| Formula | Symmetry | Case | Method | Remark | Result | experiment |
|---|---|---|---|---|---|---|
| Ga₂CdSc₃ | P4/mmm | - | GAM | - | V/N 20.2 Å^3/atom | - |
| RbGaPH | P3m1 | - | RPA@r2SCAN | - | E_form -0.46 eV per atom | - |
| Mo₈W₂NbTa | P1̄ | (100) in-plane biaxial strain of -1.2% | PBEsol | - | min. optical phonon freq. at Γ (imag. as negative) 131.5 cm^-1 | - |
| Sc₂AgAsSe₂ | I4̄m2 | +2% [100] uniaxial strain | MACE-MPA-0 (machine-learned potential) | - | energy difference ΔE with respect to the unstrained lattice 1.033 meV per atom; σ (uniaxial, tension positive) 0.569 GPa | - |
| BiSn₂Be₂Sb₃ | C2 | - | HSE06 | - | calculated minimum vertical band gap 0.702 eV | - |
| Al₃CoSc₃Ge₂ | P6̄2m | - | PBEsol | - | average DOS within approximately ±0.4 eV of the Fermi level 0.364 states/eV per atom | - |
| Ni₂Fe₂PdCr | Imm2 | - | r²SCAN | not the ground state; doubtful: two programs disagree under PBEsol | E_form 0.08 eV per atom | - |
| CdPb₂SSe₂ | P3̄m1 | - | TM | - | E_form -0.55 eV per atom | - |
| HgZn3Te4 | P3m1 | - | r²SCAN | - | E_form -0.45 eV per atom | - |
| ScGe₂GaSe₅ | P3m1 | - | r2SCAN+rVV10 | - | min. optical phonon freq. at Γ (imag. as negative) -28.77 cm^-1 | - |
| Ru₃FeSc₄ | Im3̄m | - | WC | doubtful: it includes the strain energy of another functional's geometry | alloy formation enthalpy from the Pm3̄m parent compounds ScFe and ScRu -1.141 meV per atom | - |
| Hf3TiTa4Ge4 | I4mm | - | PBEsol | - | K_0 169 GPa | - |
| Zr₂S₂SeTe | P3m1 | - | rev-vdW-DF2 | without LO-TO splitting | highest-frequency Γ mode without LO–TO splitting 315 cm^-1 | - |
| GeSnO₄ | Cc | - | r²SCAN | - | V/N 18.7 Å^3/atom | - |
| VGaO₄ | I4̄ | - | mBEEF | doubtful | direction-averaged hole mass m_h (harmonic mean) 5.075 m₀ | - |
| Cs2SrZn2Se2S2 | C2/m | - | PET-OMAD-S+D3(BJ) (machine-learned potential) | - | K_0 33 GPa | - |
| GaScMg | P6₃/mmc | - | HSE06 | - | E_form -0.48 eV per atom | - |
| SiSTe | R3̄m | - | r2SCAN+D3(BJ) | without LO-TO splitting | highest-frequency Γ mode without LO–TO splitting 437 cm^-1 | - |
| CuZnZr | P6̄m2 | in the ZrAuCu lattice | PBEsol | - | resistivity–mean free path product in the basal plane 26.11 10⁻¹⁶ Ω m²; ρ_0λ along c 5.666 10⁻¹⁶ Ω m² | - |
| GaAsO₃ | R3m | - | PBEsol | - | E_form -1.54 eV per atom | - |
| PdNiPt₈ | P4/m | (001) in-plane biaxial strain of +1.6% | r²SCAN | without LO-TO splitting | highest-frequency Γ mode without LO–TO splitting 196 cm^-1 | - |
| ZnNi₄La₂Ge₃ | P4̄m2 | - | r²SCAN | - | V/N 17.0 Å^3/atom | - |
| HP3-SiS₂ | - | (001) in-plane biaxial strain of +0.8% | PBEsol | - | min. optical phonon freq. at Γ (imag. as negative) 114.3 cm^-1; direction-averaged lattice contribution to the thermal conductivity at 300 K 10.87 W/mK; 300 K lattice thermal conductivity (LTC) transverse to the c axis 10.05 W/mK; κ_L along the c axis at 300 K 12.52 W/mK; average lattice thermal conductivity of the isotopically pure crystal at 300 K 11.04 W/mK | - |
| Heusler Co₂MnGe | - | (001) in-plane biaxial strain of -3% | LDA | - | average DOS within approximately ±0.2 eV of the Fermi level 0.543 states/eV per atom; mean Fermi velocity ⟨v_F⟩ 3.389 10⁵ m/s; spin polarization near the Fermi level 19.28 %; maximum local spin moment 2.834 μ_B | unstrained Co2MnGe (L21, Fm-3m): ordered moment = 3.6 μB (for Mn) |
| Hf4RuCo | I422 | - | r2SCAN+rVV10 | - | average DOS within approximately ±0.2 eV of the Fermi level 0.804 states/eV per atom | - |
| HfSrO₃ | R3̄ | (0001) in-plane biaxial strain of -1% | r²SCAN | - | energy difference ΔE with respect to the unstrained lattice 2.823 meV per atom; direction-averaged in-plane stress σ_ip (positive for tension) -3.085 GPa | - |
| GeSi₅ | Imm2 | - | PBE0-1/3 | - | calculated band gap E_g 2.15 eV | - |
| V₂SSeTe₂ | R3m | - | rVV10 | - | V/N 22.6 Å^3/atom | - |
| Sn₂ZrY₃ | P4̄m2 | - | PBEsol | - | V/N 26.5 Å^3/atom | - |
| PtLaGe₃ | I4mm | - | MACE-MPA-0 (machine-learned potential) | - | E_form -0.77 eV per atom | - |
| SrScCuTe3 | P21/m | - | TM | doubtful: it includes the strain energy of another functional's geometry | E_form -1.15 eV per atom | - |
| GaInS₂ | Pmn2₁ | - | PET-OMAD-S (machine-learned potential) | - | E_form -0.56 eV per atom | - |